First-principles data

crystal & space group & system & functional & remark & result \\
\hline
Na on Sn's site in free-standing monolayer 1T-SnS2 & - & - & hybrid DFT (HSE06) & the same atoms are lower as another defect; r2SCAN+rVV10 and HSE06 give different structures; such sites, shapes and spins missed their lab check & d(Na–S) to the nearest neighbour at q = -2 2.70 Å; Q$_B$(Na) at q = -2 0.84 e \\
wurtzite CdS & P6$_3$mc, No. 186 & Na in an interstitial position (Na$_{\mathrm{i}}$) & DD-RSH-CAM & - & Na–S nearest-neighbour bond length for charge +1 2.71 Å \\
3R-MoS$_2$ & - & Na-on-Mo substitution (Na$_{\mathrm{Mo}}$) & r2SCAN+rVV10 & this charge state isn't settled & Na–S nearest-neighbour bond length for charge -1 2.57 Å; off-center distance of the Na dopant, charge state -1 0.03 Å \\